First-principles data

At the r2SCAN level, the (010) surface plane of CrB-type yttrium monosilicide (remark: on (010), N next to Y, H to Si and Y) shows a r2SCAN activation energy for dissociation of adsorbed NH₃ of 0.91 eV, an Ea(NH₃(g) dissociative adsorption, r2SCAN) of 0.02 eV, a dissociative chemisorption energy of NH₃ with fragments on neighbouring sites at the r²SCAN level of -1.27 eV and an ETS for NH₃ dissociation in r2SCAN of 0.017 eV. At the r2SCAN level, the (20-21) surface of HfNi6Si4 (P-6m2) (remark: on the NiSi side of (20−21), N next to Hf, H to Hf and Ni) shows a r2SCAN activation energy for dissociation of adsorbed NH₃ of 0.83 eV and an ETS for NH₃ dissociation in r2SCAN of -0.671 eV. At the r2SCAN level, the (001) surface plane of In2 N1 Zr4 (I4₁/amd) (remark: on (001), N next to Zr, H to In and Zr) shows a r2SCAN activation energy for dissociation of adsorbed NH₃ of 1.32 eV, an Ea(NH₃(g) dissociative adsorption, r2SCAN) of 0.09 eV and an ETS for NH₃ dissociation in r2SCAN of 0.089 eV. At the r2SCAN level, the (010) surface plane of CrB-type strontium monosilicide (Cmcm) (remark: on (010), N next to Sr, H to Si and Sr) shows a r2SCAN activation energy for dissociation of adsorbed NH₃ of 0.71 eV, an Ea(NH₃(g) dissociative adsorption, r2SCAN) of 0.08 eV, a dissociative chemisorption energy of NH₃ with fragments on neighbouring sites at the r²SCAN level of -0.98 eV and an ETS for NH₃ dissociation in r2SCAN of 0.078 eV. According to r2SCAN, the (101̄0) surface plane of Hf1 Mn2 (P6₃/mmc) (remark: on the Mn side of (10−10), N next to Hf, H to Mn) has a r2SCAN activation energy for dissociation of adsorbed NH₃ of 0.94 eV and an ETS for NH₃ dissociation in r2SCAN of -0.247 eV. According to r2SCAN, the (010) surface plane of Ca1 Sn1 (Cmcm) (remark: on (010), N next to Ca, H to Ca and Sn) has a r2SCAN activation energy for dissociation of adsorbed NH₃ of 1.33 eV, an Ea(NH₃(g) dissociative adsorption, r2SCAN) of 0.55 eV and an ETS for NH₃ dissociation in r2SCAN of 0.547 eV. According to r2SCAN, the (010) surface of Ca2LaHg3 (Cmmm) (remark: on (010), N next to Ca, H to Ca and Hg) has a r2SCAN activation energy for dissociation of adsorbed NH₃ of 1.10 eV, an Ea(NH₃(g) dissociative adsorption, r2SCAN) of 0.31 eV and an ETS for NH₃ dissociation in r2SCAN of 0.314 eV. At the r2SCAN level, the (110) surface plane of Ga4 Mn1 (Im3̄m) (remark: on (110), N next to Ga, H to Ga and Mn) shows a r2SCAN activation energy for dissociation of adsorbed NH₃ of 1.14 eV, an Ea(NH₃(g) dissociative adsorption, r2SCAN) of 0.61 eV and an ETS for NH₃ dissociation in r2SCAN of 0.607 eV. At the r2SCAN level, the (201) surface plane of Ho4 Si1 Te3 (Cmmm) (remark: on (201), N next to Ho, H to Ho and Si) shows a r2SCAN activation energy for dissociation of adsorbed NH₃ of 1.05 eV, a dissociative chemisorption energy of NH₃ with fragments on neighbouring sites at the r²SCAN level of -0.71 eV and an ETS for NH₃ dissociation in r2SCAN of -0.034 eV. At the r2SCAN level, the (103) surface plane of Dy3 S2 Si1 (Immm) (remark: on (103), N next to Dy, H to Dy and Si) shows a r2SCAN activation energy for dissociation of adsorbed NH₃ of 0.94 eV, a dissociative chemisorption energy of NH₃ with fragments on neighbouring sites at the r²SCAN level of -0.63 eV and an ETS for NH₃ dissociation in r2SCAN of -0.018 eV. According to r2SCAN, the (111) surface of Ta3CoAl2C (Fd-3m) (remark: on the Ta side of (111), N next to Ta, H to Co and Ta) has a r2SCAN activation energy for dissociation of adsorbed NH₃ of 0.64 eV, a dissociative chemisorption energy of NH₃ with fragments on neighbouring sites at the r²SCAN level of -2.18 eV and an ETS for NH₃ dissociation in r2SCAN of -0.688 eV. According to r2SCAN, the (110) surface plane of O1 Sc1 Ti1 (P4/nmm) (remark: on (110), N next to Sc, H to Sc and Ti) has a r2SCAN activation energy for dissociation of adsorbed NH₃ of 0.62 eV and an ETS for NH₃ dissociation in r2SCAN of -0.419 eV.